Calculated properties

Formula	Space group	Case	Theory	Remark	Result
hydrogen interstitial defect in amorphous In-Ga-Zn oxide of metal composition In:Ga:Zn = 1:4:1	-	174-atom sample no. 6, Fermi level at the conduction band minimum, against ½H2	DFT-r2SCAN	a learned potential made the glass; the activation energy is too high, to judge by measurements	lowest formation energy plus long-range migration barrier (charge +1) 0.54 eV
Ir5TiMg2B2	#127	r2SCAN structure	DFT-r2SCAN	-	mean Fermi velocity 6.52 ×10⁵ m/s
the gas-phase reaction AlH2(nPr) → AlH2 + nPr	-	-	a collision-limit estimate on CCSD(T)//PBE0-D3(BJ)	not checked against measurements	log10 of an upper bound on the high-pressure rate constant in s⁻¹ (200 °C) -17.0; log10 of an upper bound on the high-pressure rate constant in s⁻¹ (300 °C) -10.8; log10 of an upper bound on the high-pressure rate constant in s⁻¹ (400 °C) -6.5
gaseous BFI2	-	name: fluorodiiodoborane	ωB97M-V without VV10//ωB97X-D3(BJ)	not checked against measurements	mean static electronic polarizability 12.4 Å³
surface reaction Nb(CH3)3Cl2* + SiH3* ⟶ Nb(CH3)3Cl* + SiH3Cl* on the Si-terminated NbSi2(10-12) slab	-	-	RPBE//rev-vdW-DF2	the barrier may be too low, as DFT didn't follow the whole path	activation barrier from the separately adsorbed reactants 0.83 eV
amorphous Si3N4 with 4.3 NH2 and 4.3 NH per nm²	-	reaction Ru(PhEt)(Et-chd) → Ru(PhEt)* + Et-chd (Ru(PhEt)(Et-chd) = (1-ethyl-1,4-cyclohexadiene)(ethylbenzene)ruthenium) at a full inhibitor layer of acetylacetone (enol) (bound by Hacac + NH2* → C5H7O2* + NH3; 3.4 per nm²), 1.16 nm² cell, gas at 10 Pa	transition-state theory on rev-vdW-DF2//r2SCAN+rVV10	not checked against measurements; crowded by its periodic images; from a constrained structure, not a true saddle; its edge-sharing tetrahedra may be unusually reactive; one patch of a glass that a learned potential made; the slab has a lower form; with estimated vibrations	log10 of the rate constant of the reaction from the adsorbed state in s⁻¹ (250 °C) -39.7
HfO2	Pca21	vacancy of O next to a vacancy of O, in its lowest form at each charge	DFT-HSE06	an unsure charge correction; not checked against measurements	relaxation volume (charge -4, Fermi level at the valence band top) 5.5 Å³; relaxation volume (charge -4, Fermi level at the conduction band bottom) -0.1 Å³
second intermediate in the aqueous cleavage of the Si-N bond of Si(NHSiH3)F2-NHSiH3 (a cluster model of silicon nitride) by HF with H3O⁺	-	3 further explicit waters, etchant at 1 mol/L, its parts already together, associative path; at this point: adduct	ωB97M-V/SMD//B3LYP-D4	-	Si-N Wiberg bond order (bond to the leaving group) 0.53; intrinsic atomic orbital charge on the central Si 1.94 e; intrinsic atomic orbital charge on the leaving N -0.96 e
Mo(110) with half a monolayer of O adsorbed at three-fold hollows in a (2×1) pattern	-	surface Mo atom (bonded to 2 O and 10 Mo, and to Cl of the adsorbate; 1.1 Å below the adsorbate-free surface's top heavy atom) beside reacted SiHCl3 (split into Cl2HSi (on O) and Cl (on Mo)), coverage 0.89 per nm²	RPBE ΔSCF on r2SCAN+rVV10 geometries	its lab check passed, but had no case like this; other products may be lower	core-level Mo 3d5/2 binding energy (from the Fermi level, calibrated to one measured line) 228.26 eV; core-level Mo 3d5/2 binding-energy shift (relative to the substrate's own line) 0.36 eV
ZnGaInO4	#10	Zn_{Ga}-Zn_{Ga} associate, Ga and Zn ordered in rows, charge +1, spin 3/2, about Cs symmetry, nucleus: In with 6 O at 2.16 to 2.23 Å, 3.14 Å from the atom with the most spin	DFT-HSE06	the isotropic part lacks core polarization	principal ¹¹⁵In hyperfine value (smallest in size) -11.1 MHz; principal ¹¹⁵In hyperfine value (middle in size) -11.4 MHz; principal ¹¹⁵In hyperfine value (largest in size) -11.8 MHz
gas-phase reaction SiF3(NEt2) → SiF2(NEt2) + F	-	-	a collision-limit estimate on PBE0-D3(BJ)	not checked against measurements	log10 of an upper bound on the high-pressure rate constant in s⁻¹ (200 °C) -54.3; log10 of an upper bound on the high-pressure rate constant in s⁻¹ (300 °C) -41.8; log10 of an upper bound on the high-pressure rate constant in s⁻¹ (400 °C) -33.0
shorted metal-ferroelectric-metal structure of Pca2_1 Hf0.5Zr0.5O2(001) with Ti-terminated TiN(111) as top and bottom electrodes	-	8 cation planes thick, ordered alloy, at -2% biaxial strain, rock-salt TiN strained to fit the film, abrupt single-domain model, polarization counted from cubic fluorite	spin-polarized r2SCAN+rVV10 on geometries relaxed without spin	the same calculation in r2SCAN+rVV10 missed its lab check; includes any change in the interface's bonding	change in the electron barrier on polarization switching (pointing away from the electrode minus toward it) 0.40 eV
otherwise H-covered Si(001)-2×1, with one Ge atom in the nearest like top site that isn't bonded to the site	-	reaction Si2H6(g) → SiH3* + SiH3* (dissociative adsorption) at the two atoms of one dimer (bare Si and bare Si), 2.36 nm² cell	transition-state theory on HSE06-D3(BJ)//r2SCAN+rVV10 with a CCSD(T) cluster correction	r2SCAN+rVV10 missed its lab check on barriers	log10 of the rate constant of crossing the barrier in s⁻¹ (from the adsorbed state, 800 °C) 9.7; log10 of the rate constant of crossing the barrier in s⁻¹ (from the adsorbed state, 1000 °C) 10.1
amorphous SiO2 with 4.1 OH per nm²	-	etch step (*O)SiF3 + HCl(g) → *OH + SiClF3(g) (HCl breaking the last Si-O back bond; once the site has reacted with 2 HF), at a site where one Si atom starts bonded to F at 1.56, F at 1.57, F at 1.57, O at 1.60 Å, 1.45 nm² cell	ωB97M-V//r2SCAN+rVV10	r2SCAN+rVV10 missed its lab check on barriers; one patch of a glass that a learned potential made; one site of one small amorphous model; the surface is metastable, as it has a lower form	activation barrier (from the adsorbed state) 1.42 eV; transition-state energy (relative to the separated reactants) 1.05 eV; reverse barrier (from the adsorbed products) 0.90 eV
conversion of surface-bound cyclo[CCCH2CHCCHCH2CH] to cyclo[CCCH2CHCCCH2CH] by O adatoms, with OH* as co-product, on Ir(111)	-	-	harmonic transition-state theory on RPBE//rev-vdW-DF2	a much lower path may exist	log10 of the forward rate constant in s⁻¹ (200 °C, per site at unit coverages) -0.6; log10 of the forward rate constant in s⁻¹ (300 °C, per site at unit coverages) 1.9; log10 of the forward rate constant in s⁻¹ (400 °C, per site at unit coverages) 3.6; log10 of the backward rate constant in s⁻¹ (300 °C, per site at unit coverages) 2.9
Nb_W substitutional impurity in unsupported Janus monolayer WSSe with 2H structure	-	-	r2SCAN+rVV10	not checked against measurements	formation energy when neutral (from bcc Nb and bcc W) -0.80 eV
ScAl3	#221	Mg_{Al} defect	RPBE	not checked against measurements	formation energy relative to that of Mg's most stable site (extreme Al-rich limit, where a native defect costs no energy) 0.64 eV; formation energy relative to that of Mg's most stable site (extreme Sc-rich limit, where a native defect costs no energy) 0.00 eV; formation energy relative to that of Mg's most stable site (chemical potentials midway between their two extremes) 0.00 eV
amorphous Al2O3 surface bearing 7.2 OH groups per nm²	-	reaction O-H* + MoF6 → O-MoF5* + HF at a full inhibitor layer of ethanol (bound by EtOH + OH* → C2H5O* + H2O; 5.4 per nm²), 1.11 nm² cell, gas at 10 Pa	transition-state theory on optB88-vdW//r2SCAN+rVV10	not checked against measurements; from a constrained structure, not a true saddle; one patch of a glass that a learned potential made; the slab has a lower form; with estimated vibrations	log10 of the rate constant of the reaction from the adsorbed state in s⁻¹ (400 °C) 8.7
the reaction Al(CH3)ClF* → Al(CH3)Cl* + F* on Al/Ir-terminated IrAl(110)	-	-	rev-vdW-DF2	this method puts whole depositions too far uphill	reaction energy (each species adsorbed separately) 0.81 eV
hydroxylated (111) facet of bixbyite-structured In2O3 with 3.4 bridged OH groups/nm²	-	band of the O-H stretch of OH bonded to Hf and In (one mode per cell) at the reacting site after the step O-H* + HfCl4 → O-HfCl3* + HCl, 1.8 nm² cell	DFT-PBEsol	such values missed their lab check in r2SCAN+rVV10; the product may have lower forms	harmonic wavenumber 3619 cm-1
bare NiSi(010), in the setting Pnma, whose b is the shortest axis	-	C atom (bonded to H and 2 C, and to Ni of the surface; one of 2 alike) of intact adsorbed aniline, coverage 0.89 per nm²	r2SCAN ΔSCF on r2SCAN+rVV10 geometries	its lab check passed, but had no case like this; the thin slab distorts; the surface is metastable, as it has a lower form	core-level C 1s binding energy (from the Fermi level, calibrated to one measured line) 284.44 eV
bare (0001)-oriented cobalt surface	-	Xe atom (no bond to the surface) of reacted XeF2 (split into Xe (with no bond to the surface) and 2 × F (on Co)), coverage 1.19 per nm²	r2SCAN+rVV10	other products may be lower	height above the adsorbate-free surface's top heavy atom 3.3 Å
gas-phase reaction AlMe2(iBu) → AlHMe2 + Me2C=CH2	-	-	r2SCAN-D4//PBE0-D3(BJ)	not checked against measurements	reaction enthalpy at 298 K 105.2 kJ/mol
F-terminated Si(100)-(2×1) (one F per dimer atom)	-	surface Si atom (bonded to 3 Si, and to Cl of the adsorbate; 1.5 Å below the adsorbate-free surface's top heavy atom) beside reacted HfCl4 (split into Cl3FHf (with F from the slab, on F) and Cl (on Si)), coverage 0.85 per nm²	r2SCAN+rVV10	other products may be lower	shortest bond length Si-Si 2.35 Å; longest bond length Si-Si 2.41 Å; bond length Si-Cl (to the adsorbate) 2.05 Å